Zr₄NbGa₃ (I4/mcm, #140) was studied in r2SCAN, where its mean atoms-in-molecules (AIM) basin volume for Zr equals 16.9 Å^3, its mean atoms-in-molecules (AIM) basin volume for Nb equals 18.8 Å^3 and its mean atoms-in-molecules (AIM) basin volume for Ga equals 22.6 Å^3. Within r2SCAN, Hf₄InC₂Se (P6̄m2, #187) is found to have a mean atoms-in-molecules (AIM) basin volume for Hf of 13.5 Å^3, a mean atoms-in-molecules (AIM) basin volume for In of 28.3 Å^3, a mean atoms-in-molecules (AIM) basin volume for C of 14.5 Å^3 and a mean atoms-in-molecules (AIM) basin volume for Se of 22.6 Å^3. Within r2SCAN+rVV10, Tl₃LaSc₂Te₆ (C2/m, #12) is found to have a mean atoms-in-molecules (AIM) basin volume for Tl of 31.8 Å^3, a mean atoms-in-molecules (AIM) basin volume for La of 23.3 Å^3, a mean atoms-in-molecules (AIM) basin volume for Sc of 12.3 Å^3 and a mean atoms-in-molecules (AIM) basin volume for Te of 42.5 Å^3. C₁₁H₁₂N₄O (P1̄, #2) was studied in r2SCAN+rVV10, where its mean atoms-in-molecules (AIM) basin volume for C equals 9.5 Å^3, its mean atoms-in-molecules (AIM) basin volume for H equals 5.7 Å^3, its mean atoms-in-molecules (AIM) basin volume for O equals 17.4 Å^3 and its mean atoms-in-molecules (AIM) basin volume for N equals 14.1 Å^3. BiMg₂O₂(PO₄) (Pnma, #62) was studied in r2SCAN, where its mean atoms-in-molecules (AIM) basin volume for Bi equals 20.0 Å^3, its mean atoms-in-molecules (AIM) basin volume for Mg equals 5.0 Å^3, its mean atoms-in-molecules (AIM) basin volume for P equals 2.7 Å^3 and its mean atoms-in-molecules (AIM) basin volume for O equals 15.0 Å^3. NaLi3Pa4O12 (Im-3) was studied in r2SCAN, where its mean atoms-in-molecules (AIM) basin volume for Na equals 9.3 Å^3, its mean atoms-in-molecules (AIM) basin volume for Li equals 3.7 Å^3, its mean atoms-in-molecules (AIM) basin volume for Pa equals 15.8 Å^3 and its mean atoms-in-molecules (AIM) basin volume for O equals 15.7 Å^3. IrGe₄ (P3₁21, #152) was studied in r2SCAN, where its mean atoms-in-molecules (AIM) basin volume for Ir equals 20.2 Å^3 and its mean atoms-in-molecules (AIM) basin volume for Ge equals 16.8 Å^3. Within r2SCAN+rVV10, NbTe₂I₂ (C2/m, #12) is found to have a mean atoms-in-molecules (AIM) basin volume for Nb of 15.1 Å^3, a mean atoms-in-molecules (AIM) basin volume for Te of 35.1 Å^3 and a mean atoms-in-molecules (AIM) basin volume for I of 40.0 Å^3.